DFT results

α-cristobalite SiO2(101) with 4.9 single silanols per nm², band of the Si-O stretch of OH bonded to Si (mixed with the motion of the slab's own bonds; the lower in wavenumber of 2 such; one mode per cell) at the reacting site after the step O-H* + HfCl4 → O-HfCl3* + HCl, 1.6 nm² cell by r2SCAN+rVV10 (remark: the product may have lower forms) -> weight of the assigned motion in the band 73 %